crystal; symmetry; case; method; remark; calculated band gap [eV]; measured
TaTi2NiSi4; No. 6; -; PBE; -; 0.00; -
Ta2ZrCN2; No. 8; -; PW91; -; 0.00; -
Mg2AsBr; No. 160; -; GW (G0W0 from PBE); -; 0.99; -
Ba3SrNb2O9; P63/mmc; -2.25% biaxial strain in the (0001) plane, other dimensions held; r2SCAN; -; 4.00; -
Zn3WS6; No. 225; -; LDA; -; 0.00; -
cubic HfO2; No. 225; under an applied pressure of 16 GPa; optB88-vdW; -; 3.96; HfO2 (monoclinic, P21/c) at ambient pressure: band gap 5.8 eV
Ta3VO10; No. 6; (001) in-plane biaxial strain of +1.2%; vdW-DF-cx; -; 1.46; -
2H-GeC; -; under an applied pressure of 3 GPa; GW (G0W0 from PBEsol); -; 3.21; -
α-cristobalite SiO2; -; (001) in-plane biaxial strain of -1.2%; PBE; -; 5.56; unstrained SiO2 (amorphous, fused silica): band gap 9.0 eV (298 K)
ordered Si2.5Ge0.5N4; No. 6; -1.5% uniaxial strain parallel to [100]; GFN1-xTB (tight binding); -; 3.98; -
MgAu3; No. 194; -; PBEsol; -; 0.00; -
ordered Hf0.25Ti0.75O2; No. 65; -0.75% uniaxial strain parallel to [010]; PBEsol; -; 1.96; -
ordered GaSe0.625S0.375; No. 156; (0001) in-plane biaxial strain of -4.5%; PBE+D3(BJ); -; 1.50; -
ordered AlSe0.5S0.5; No. 156; +1.6% (0001) biaxial strain, out-of-plane dimension fixed; HSE06; -; 1.96; -
LiCuO2; No. 12; under an applied pressure of 5 GPa; optB88-vdW; doubtful: the gap is so narrow that the bands may be crossed or inverted; 0.10; -
ordered Ca0.5Sr0.5SnO3; No. 225; -; HSE06@PBE; -; 3.38; -